Relaxed structures from a DFT study of C on N's site at the threading mixed (a+c) dislocation in AlN (P63mc)

They can include metastable forms and reference structures, such as a clean host or a free molecule. Learned potentials proposed many of the starting structures, and made any amorphous part.

The defect in the dipole's cell (Al336CN335, net moment 1 μB), relaxed in r2SCAN:
672
Lattice="18.421 -18.8895 1.8583 18.7425 18.8895 -2.6399 0 0 9.9566" pbc="T T T"
N 22.883 11.662 -1.555
N 16.697 11.748 -1.473
Al 27.466 7.255 -1.41
N 19.82 11.702 -1.432
N 15.285 14.507 -1.369
Al 25.926 9.862 -1.278
N 18.452 14.421 -1.256
N 21.543 14.379 -1.289
Al 24.418 7.219 -1.085
Al 13.495 9.945 -1.14
Al 26.027 4.595 -1.04
Al 15.109 7.205 -0.993
Al 22.863 9.878 -1.006
Al 24.451 12.524 -1.028
N 17.29 17.146 -0.976
N 20.376 17.097 -0.983
Al 18.254 7.217 -0.883
Al 21.358 7.206 -0.912
Al 16.648 9.925 -0.94
Al 19.777 9.899 -0.895
Al 15.13 12.661 -0.934
Al 28.018 2.069 -0.821
Al 16.835 4.514 -0.792
Al 19.955 4.518 -0.765
Al 23.023 4.523 -0.839
Al 18.289 12.602 -0.8
Al 21.395 12.573 -0.83
Al 24.876 1.862 -0.662
Al 34.547 0.987 -0.645
Al 31.521 1.337 -0.612
Al 18.69 1.816 -0.571
Al 21.783 1.818 -0.593
Al 16.938 15.33 -0.609
Al 20.054 15.284 -0.585
Al 23.604 -0.875 -0.364
Al 26.687 -0.785 -0.366
Al 29.541 -0.548 -0.417
N 31.883 4.68 -0.321
Al 18.891 18.008 -0.284
Al 25.467 -3.558 -0.084
Al 9.442 0.448 -0.071
Al 33.425 3.719 -0.099
N 30.384 -4.29 0.006
N 7.098 4.415 -0.012
Al 6.553 0.775 0.053
Al 3.5 0.865 0.058
Al 27.188 -6.251 0.209
Al 13.18 -3.687 0.232
Al 28.642 -3.483 0.162
N 28.896 4.752 0.305
N 8.837 7.103 0.313
Al 5.432 3.537 0.388
Al 30.412 3.755 0.424
N 10.377 4.271 0.487
N 27.417 7.284 0.471
N 10.407 9.922 0.475
Al 30.356 -6.13 0.568
N 8.712 -4.668 0.625
Al 8.622 3.433 0.605
N 25.882 9.894 0.607
Al 11.764 -6.376 0.701
Al 7.196 6.209 0.707
N 11.966 7.119 0.664
N 7.163 -7.271 0.782
N 26.033 4.569 0.838
N 24.399 7.219 0.8
N 13.518 9.95 0.777
N 32.609 -1.59 0.893
Al 28.999 6.443 0.898
N 15.124 7.195 0.92
N 22.839 9.894 0.885
N 24.4 12.566 0.859
Al 10.247 -9.019 0.964
Al 10.268 -3.881 0.99
N 13.681 4.411 0.971
N 18.264 7.211 1.021
N 21.357 7.204 0.984
Al 27.457 9.029 1.037
N 16.657 9.93 0.968
N 19.77 9.908 1.004
N 15.148 12.679 0.977
Al 32.213 -3.411 1.09
N 28.019 1.979 1.077
N 16.856 4.495 1.116
N 19.973 4.505 1.136
N 23.038 4.509 1.053
Al 10.364 6.125 1.052
N 18.277 12.623 1.103
N 21.362 12.6 1.066
Al 8.737 -6.416 1.194
N 5.811 -4.574 1.158
N 24.903 1.826 1.237
Al 11.937 8.975 1.209
N 34.55 1.012 1.254
N 31.527 1.28 1.277
N 12.506 1.608 1.334
N 15.614 1.759 1.321
N 18.713 1.797 1.332
N 21.807 1.799 1.309
Al 25.97 6.358 1.3
N 20.004 15.319 1.317
N 16.899 15.356 1.297
N 29.56 -0.533 1.414
Al 27.626 3.774 1.366
Al 13.556 6.258 1.426
Al 24.397 8.992 1.365
Al 13.513 11.788 1.373
N 7.79 -1.97 1.494
N 20.535 -0.912 1.544
N 23.62 -0.9 1.535
N 26.687 -0.827 1.528
Al 12.165 3.436 1.547
Al 22.92 6.308 1.544
Al 15.072 9.025 1.467
Al 22.899 11.656 1.534
N 4.716 -1.837 1.598
N 11.323 -1.333 1.634
N 14.358 -0.999 1.638
N 17.447 -0.924 1.576
Al 34.249 -0.81 1.591
Al 24.611 3.633 1.642
Al 16.712 6.314 1.603
Al 19.834 6.312 1.637
Al 18.214 9.016 1.584
Al 21.323 8.992 1.551
Al 16.683 11.732 1.597
Al 19.818 11.69 1.647
N 18.844 18.049 1.615
N 22.325 -14.387 1.71
N 19.211 -14.337 1.719
Al 7.374 -3.751 1.721
N 22.353 -3.618 1.75
Al 15.325 3.58 1.724
Al 15.249 14.463 1.693
N 19.249 -3.619 1.763
N 25.49 -3.584 1.825
Al 31.311 -0.521 1.795
N 9.416 0.481 1.792
Al 18.453 3.611 1.782
Al 21.55 3.609 1.759
N 33.4 3.754 1.762
Al 18.43 14.393 1.819
Al 21.53 14.357 1.794
Al 18.858 -17.982 1.94
N 16.159 -14.266 1.864
N 20.93 -11.686 1.872
N 24.08 -11.734 1.936
N 22.549 -9.018 1.943
N 20.941 -6.318 1.885
N 24.07 -6.317 1.932
N 16.178 -3.639 1.867
N 6.561 0.815 1.942
Al 23.4 0.92 1.949
Al 26.539 1.018 1.867
N 17.829 -11.646 1.964
N 19.427 -8.994 1.959
N 17.84 -6.315 1.963
Al 4.381 -3.645 1.973
Al 14.134 0.83 2.014
N 3.517 0.894 1.957
Al 17.207 0.894 1.998
Al 20.297 0.903 1.984
Al 29.701 1.589 1.966
Al 33.097 1.967 2.02
N 16.333 -8.989 2.123
N 25.695 -9.025 2.071
N 27.219 -6.259 2.12
N 13.154 -3.762 2.099
N 28.672 -3.475 2.059
Al 17.274 17.115 2.096
Al 20.352 17.07 2.092
Al 20.734 -15.296 2.209
N 14.746 -11.619 2.221
N 14.777 -6.346 2.18
Al 19.027 -1.806 2.217
Al 22.116 -1.798 2.198
Al 25.213 -1.749 2.215
Al 28.299 -1.623 2.237
Al 11.176 0.519 2.179
Al 17.669 -15.255 2.283
Al 15.954 -1.829 2.287
Al 9.487 -1.493 2.332
Al 6.337 -1.02 2.275
Al 3.232 -0.926 2.328
N 5.453 3.573 2.295
N 30.348 3.588 2.282
Al 19.369 -12.58 2.445
Al 22.472 -12.616 2.426
N 13.262 -8.974 2.437
Al 20.822 -4.507 2.388
Al 23.945 -4.491 2.418
Al 12.904 -1.972 2.395
Al 20.981 -9.902 2.514
Al 19.405 -7.201 2.528
Al 22.51 -7.209 2.505
N 30.404 -6.129 2.49
Al 17.744 -4.512 2.457
N 8.634 3.436 2.495
Al 16.306 -12.534 2.621
N 11.712 -11.588 2.647
Al 17.895 -9.881 2.613
Al 24.105 -9.928 2.565
Al 25.649 -7.193 2.618
N 11.713 -6.343 2.58
Al 27.117 -4.412 2.579
Al 8.193 1.591 2.65
N 7.224 6.227 2.616
Al 16.341 -7.212 2.688
Al 14.72 -4.557 2.652
Al 5.113 1.742 2.654
Al 2.036 1.801 2.655
Al 31.882 4.516 2.679
Al 27.246 -9.944 2.763
N 10.198 -8.989 2.846
N 10.142 -3.661 2.762
N 28.962 6.33 2.779
Al 14.828 -9.869 2.865
Al 28.799 -7.116 2.882
N 27.42 8.977 2.919
Al 13.267 -12.498 3.019
Al 13.293 -7.211 3.002
N 32.163 -3.424 2.975
N 10.419 6.127 2.974
N 8.682 -6.36 3.074
Al 11.703 -4.555 3.097
Al 30.421 -4.289 3.085
Al 7.1 4.376 3.051
N 11.971 8.965 3.126
Al 11.781 -9.85 3.25
N 27.531 3.664 3.25
N 25.921 6.316 3.184
N 13.583 6.244 3.337
N 24.363 8.971 3.254
N 13.539 11.8 3.291
Al 10.258 -7.245 3.442
N 12.145 3.448 3.439
Al 29.135 4.561 3.429
N 22.883 6.282 3.438
Al 8.807 7.091 3.373
N 15.089 9.024 3.378
N 21.304 8.986 3.447
N 22.883 11.66 3.424
N 34.213 -0.773 3.488
N 24.551 3.589 3.532
N 16.707 6.301 3.508
N 19.81 6.295 3.538
N 18.211 9.017 3.488
Al 10.379 9.917 3.536
N 19.819 11.703 3.547
N 16.693 11.755 3.507
N 7.275 -3.665 3.588
N 15.302 3.559 3.631
Al 10.424 4.298 3.572
Al 27.485 7.224 3.558
N 15.275 14.53 3.615
Al 8.83 -4.625 3.742
N 31.286 -0.54 3.673
N 18.419 3.585 3.686
N 21.503 3.578 3.658
Al 11.948 7.129 3.724
Al 25.932 9.853 3.701
N 18.449 14.427 3.724
N 21.543 14.38 3.689
N 18.871 -17.953 3.841
N 26.456 0.955 3.786
N 29.57 1.37 3.839
Al 13.495 9.949 3.838
Al 7.209 -7.25 3.881
N 4.313 -3.599 3.865
N 14.106 0.795 3.91
N 17.17 0.86 3.898
N 20.251 0.87 3.886
N 23.342 0.879 3.851
N 33.052 2.028 3.897
Al 26.067 4.582 3.915
Al 24.429 7.211 3.892
Al 24.452 12.522 3.95
Al 32.632 -1.658 3.988
Al 13.658 4.452 4.032
Al 15.109 7.207 3.985
Al 16.646 9.929 4.038
Al 22.866 9.875 3.971
Al 15.126 12.672 4.046
N 20.376 17.099 3.995
N 17.288 17.162 4.003
N 20.749 -15.269 4.112
N 18.986 -1.84 4.117
N 22.078 -1.833 4.1
N 25.179 -1.794 4.121
N 28.266 -1.674 4.136
N 11.157 0.549 4.055
Al 23.037 4.52 4.137
Al 18.255 7.218 4.096
Al 21.362 7.204 4.066
Al 19.778 9.9 4.083
Al 21.395 12.572 4.148
N 17.67 -15.228 4.179
N 15.912 -1.869 4.184
N 9.428 -1.386 4.235
N 6.278 -0.966 4.178
N 3.176 -0.88 4.229
Al 27.903 2.034 4.224
Al 16.836 4.515 4.186
Al 19.959 4.518 4.214
Al 18.288 12.606 4.179
N 19.368 -12.561 4.343
N 22.484 -12.593 4.329
Al 5.823 -4.595 4.256
N 20.793 -4.53 4.288
N 23.93 -4.515 4.326
N 12.883 -2.028 4.275
Al 34.506 0.972 4.328
Al 31.431 1.241 4.281
Al 24.864 1.851 4.308
N 20.976 -9.894 4.414
N 19.381 -7.21 4.425
N 22.502 -7.216 4.41
N 17.702 -4.541 4.352
Al 12.507 1.672 4.404
Al 15.597 1.789 4.394
Al 18.689 1.816 4.407
Al 21.78 1.817 4.385
Al 16.937 15.341 4.371
Al 20.054 15.285 4.394
N 16.29 -12.52 4.509
N 17.873 -9.876 4.505
N 24.116 -9.922 4.473
N 25.66 -7.204 4.531
N 14.659 -4.594 4.537
N 27.12 -4.44 4.494
Al 29.572 -0.461 4.476
N 8.142 1.654 4.541
Al 17.393 -17.041 4.567
N 16.298 -7.228 4.579
Al 7.737 -2.044 4.593
Al 20.514 -0.893 4.621
Al 23.598 -0.877 4.614
Al 26.668 -0.795 4.621
N 1.986 1.844 4.553
N 5.069 1.789 4.553
N 31.78 4.579 4.594
N 27.274 -9.952 4.68
Al 4.686 -1.869 4.676
Al 11.293 -1.216 4.729
Al 14.344 -0.958 4.714
Al 17.43 -0.9 4.653
Al 18.894 18.01 4.698
Al 19.244 -14.372 4.803
Al 22.345 -14.416 4.784
N 14.788 -9.887 4.755
N 28.832 -7.131 4.8
Al 19.235 -3.602 4.841
Al 22.332 -3.6 4.823
Al 33.383 3.703 4.823
N 13.223 -12.55 4.895
N 13.236 -7.245 4.887
Al 25.461 -3.559 4.895
Al 9.441 0.449 4.907
Al 16.207 -14.317 4.964
Al 17.859 -11.665 5.048
Al 20.943 -11.699 4.95
Al 24.074 -11.746 5.005
Al 19.436 -8.993 5.04
Al 22.543 -9.015 5.017
Al 17.845 -6.305 5.046
Al 20.933 -6.306 4.962
Al 24.051 -6.302 5.004
N 11.619 -4.639 4.966
N 30.389 -4.271 4.981
Al 16.176 -3.615 4.952
Al 6.551 0.776 5.031
Al 3.494 0.866 5.036
N 7.096 4.415 4.966
N 11.733 -9.893 5.132
Al 25.675 -9.024 5.138
Al 28.648 -3.45 5.118
Al 16.357 -8.995 5.212
Al 27.191 -6.241 5.186
Al 13.179 -3.689 5.211
Al 14.796 -11.666 5.322
N 10.201 -7.285 5.322
Al 14.797 -6.33 5.275
N 29.05 4.564 5.33
N 8.836 7.103 5.291
Al 5.429 3.538 5.366
N 27.441 7.231 5.433
Al 13.303 -8.998 5.531
Al 30.355 -6.119 5.544
N 10.376 4.271 5.465
N 10.407 9.923 5.452
N 8.711 -4.671 5.603
Al 8.621 3.433 5.583
N 11.966 7.12 5.642
N 25.895 9.876 5.584
Al 11.764 -6.38 5.68
Al 30.569 3.627 5.735
Al 7.195 6.209 5.685
Al 11.782 -11.642 5.753
N 7.164 -7.277 5.762
N 26.049 4.564 5.79
Al 29.021 6.357 5.829
N 24.409 7.213 5.779
N 13.517 9.953 5.755
N 24.405 12.559 5.837
Al 10.253 -9.028 5.947
N 32.626 -1.551 5.906
N 13.681 4.411 5.949
N 15.124 7.196 5.898
N 16.655 9.934 5.946
N 22.843 9.891 5.863
Al 10.268 -3.884 5.971
N 23.046 4.508 6.029
Al 10.363 6.125 6.03
N 18.264 7.212 5.999
N 21.36 7.203 5.962
Al 27.469 8.992 6.005
N 19.771 9.909 5.983
N 21.363 12.598 6.044
N 15.142 12.693 5.955
N 5.811 -4.575 6.137
Al 32.201 -3.389 6.088
N 27.953 1.943 6.117
N 16.857 4.495 6.094
N 19.975 4.506 6.114
N 18.275 12.626 6.081
Al 8.739 -6.42 6.173
N 34.495 1.039 6.236
N 31.374 1.527 6.165
N 24.889 1.823 6.211
Al 11.937 8.976 6.187
N 12.506 1.608 6.312
N 15.613 1.759 6.299
N 18.711 1.797 6.31
N 21.803 1.799 6.287
Al 25.978 6.345 6.279
Al 24.401 8.986 6.342
N 20.004 15.319 6.294
N 16.895 15.365 6.274
N 29.563 -0.516 6.369
Al 27.606 3.741 6.353
Al 13.556 6.258 6.404
Al 15.072 9.027 6.445
Al 13.512 11.792 6.351
N 17.335 -17 6.464
N 7.789 -1.971 6.473
N 20.534 -0.912 6.523
N 23.62 -0.9 6.514
N 26.685 -0.836 6.519
Al 12.165 3.436 6.526
Al 22.924 6.306 6.52
Al 21.324 8.992 6.529
Al 22.901 11.654 6.512
N 4.716 -1.837 6.577
N 11.322 -1.335 6.612
N 14.358 -1 6.617
N 17.447 -0.924 6.554
Al 34.26 -0.793 6.591
Al 24.619 3.634 6.621
Al 16.712 6.315 6.581
Al 19.835 6.312 6.615
Al 18.213 9.018 6.562
Al 16.68 11.738 6.574
Al 19.817 11.691 6.625
N 18.839 18.049 6.596
N 22.321 -14.387 6.689
N 19.201 -14.341 6.7
Al 7.375 -3.753 6.699
N 19.248 -3.621 6.741
N 22.352 -3.619 6.728
Al 31.325 -0.457 6.727
Al 15.325 3.58 6.702
Al 21.552 3.61 6.736
N 33.346 3.817 6.712
Al 15.241 14.482 6.674
N 16.143 -14.278 6.849
N 16.176 -3.641 6.845
N 25.487 -3.589 6.804
N 9.415 0.481 6.77
Al 18.454 3.611 6.76
Al 18.427 14.396 6.796
Al 21.53 14.356 6.772
Al 18.844 -17.983 6.917
N 17.823 -11.652 6.941
N 20.927 -11.687 6.851
N 24.078 -11.735 6.915
N 19.424 -8.996 6.938
N 22.548 -9.019 6.921
N 17.838 -6.318 6.942
N 20.94 -6.319 6.863
N 24.069 -6.318 6.911
N 6.559 0.815 6.92
N 3.512 0.894 6.934
Al 23.391 0.921 6.931
Al 26.485 0.999 6.891
N 25.695 -9.024 7.048
Al 4.381 -3.646 6.951
N 28.673 -3.469 7.015
Al 14.133 0.83 6.993
Al 17.206 0.893 6.976
Al 20.295 0.903 6.963
Al 29.536 1.32 6.97
Al 33.064 2.03 7.005
N 16.327 -8.998 7.102
N 27.219 -6.257 7.096
N 13.153 -3.765 7.078
Al 17.262 17.117 7.08
Al 20.35 17.069 7.071
Al 20.729 -15.296 7.187
N 14.735 -11.646 7.209
N 14.774 -6.35 7.159
Al 19.027 -1.807 7.196
Al 22.115 -1.799 7.177
Al 25.208 -1.759 7.201
Al 28.301 -1.629 7.226
Al 11.175 0.518 7.158
Al 17.656 -15.26 7.263
Al 15.953 -1.83 7.265
Al 9.487 -1.493 7.31
Al 6.337 -1.021 7.253
Al 3.233 -0.926 7.307
N 5.451 3.572 7.273
Al 19.366 -12.582 7.423
Al 22.471 -12.616 7.404
N 13.257 -8.986 7.414
Al 17.743 -4.514 7.435
Al 20.821 -4.508 7.366
Al 23.944 -4.494 7.398
Al 12.903 -1.974 7.374
Al 20.98 -9.903 7.492
Al 24.104 -9.928 7.543
Al 19.404 -7.203 7.506
Al 22.509 -7.21 7.484
N 30.402 -6.124 7.467
N 8.633 3.435 7.472
Al 16.303 -12.544 7.604
N 11.717 -11.615 7.625
Al 17.892 -9.885 7.591
Al 25.649 -7.193 7.596
N 11.712 -6.349 7.559
Al 14.719 -4.56 7.63
Al 27.121 -4.41 7.555
Al 8.193 1.59 7.628
Al 5.111 1.742 7.632
Al 2.031 1.802 7.632
N 30.332 3.697 7.605
N 7.223 6.226 7.594
Al 27.246 -9.944 7.741
Al 16.338 -7.217 7.666
N 10.142 -3.666 7.741
N 28.931 6.39 7.707
Al 14.821 -9.884 7.841
N 10.203 -9.005 7.826
Al 31.961 4.636 7.799
Al 28.798 -7.115 7.859
N 27.413 8.991 7.89
Al 13.253 -12.562 7.963
Al 13.292 -7.221 7.98
N 32.138 -3.388 7.969
Al 7.099 4.375 8.028
N 10.418 6.126 7.952
N 8.684 -6.367 8.051
Al 11.702 -4.56 8.076
Al 30.408 -4.288 8.067
N 11.971 8.962 8.104
Al 11.783 -9.874 8.23
N 27.443 3.697 8.195
N 25.912 6.327 8.169
N 24.359 8.976 8.232
N 13.583 6.243 8.315
N 13.54 11.793 8.268
Al 10.259 -7.257 8.419
N 12.145 3.447 8.417
Al 28.944 4.694 8.435
N 22.877 6.284 8.415
Al 8.807 7.09 8.351
N 15.089 9.022 8.356
N 21.303 8.986 8.425
N 34.201 -0.753 8.48
N 24.529 3.594 8.512
N 16.707 6.3 8.487
N 19.808 6.295 8.515
N 18.211 9.015 8.465
Al 10.379 9.913 8.515
N 7.276 -3.668 8.565
N 31.232 -0.394 8.613
C 30.055 2.49 8.619
N 15.302 3.559 8.609
N 21.496 3.577 8.635
Al 10.424 4.298 8.551
Al 8.83 -4.63 8.72
N 18.417 3.585 8.664
Al 11.948 7.127 8.702
N 18.856 -17.95 8.818
N 4.314 -3.602 8.843
N 23.35 0.883 8.833
N 26.473 0.978 8.781
Al 7.214 -7.263 8.857
N 14.107 0.796 8.889
N 17.171 0.86 8.876
N 20.253 0.87 8.865
N 33.134 2.077 8.879
Al 32.575 -1.589 8.96
N 11.157 0.549 9.033
Al 13.658 4.452 9.01
N 20.743 -15.269 9.089
N 18.988 -1.839 9.095
N 22.081 -1.831 9.078
N 25.186 -1.79 9.1
N 28.259 -1.756 9.124
N 17.655 -15.224 9.158
Al 5.825 -4.6 9.233
N 15.914 -1.868 9.162
N 9.429 -1.387 9.213
N 6.279 -0.968 9.156
N 3.176 -0.881 9.208
N 19.365 -12.56 9.32
N 22.483 -12.593 9.307
N 17.703 -4.539 9.33
N 20.794 -4.528 9.267
N 23.931 -4.514 9.306
N 12.885 -2.027 9.253
N 20.976 -9.894 9.393
N 19.382 -7.209 9.403
N 22.502 -7.216 9.388
Al 12.507 1.672 9.382
Al 15.597 1.789 9.373
Al 17.381 -17.036 9.545
N 16.287 -12.51 9.49
N 17.874 -9.874 9.483
N 24.115 -9.924 9.451
N 25.658 -7.209 9.509
N 14.66 -4.592 9.515
N 27.117 -4.458 9.472
N 8.143 1.653 9.519
N 1.996 1.844 9.53
N 5.073 1.788 9.531
N 16.3 -7.224 9.556
Al 7.738 -2.047 9.571
Al 17.431 -0.899 9.631
Al 20.516 -0.893 9.599
N 27.274 -9.954 9.658
N 14.788 -9.872 9.728
Al 4.686 -1.871 9.654
Al 11.294 -1.216 9.707
Al 14.345 -0.957 9.692
Al 19.239 -14.371 9.781
Al 22.343 -14.416 9.762
N 28.832 -7.137 9.778
Al 19.237 -3.601 9.82
Al 22.334 -3.598 9.802
Al 16.197 -14.306 9.935
N 13.211 -12.518 9.851
Al 20.942 -11.699 9.928
N 13.237 -7.239 9.864
Al 20.934 -6.305 9.941
N 11.62 -4.636 9.944
Al 16.177 -3.614 9.93
Al 17.859 -11.661 10.029
Al 24.073 -11.747 9.983
Al 19.437 -8.992 10.019
Al 22.543 -9.015 9.995
Al 17.847 -6.302 10.024
Al 24.052 -6.302 9.983
N 11.734 -9.877 10.111
Al 25.674 -9.026 10.116
Al 16.359 -8.989 10.189
Al 14.795 -11.642 10.29
N 10.2 -7.278 10.299
Al 14.798 -6.327 10.252
Al 13.304 -8.989 10.51
Al 11.762 -11.622 10.725
N 17.365 -16.992 11.437
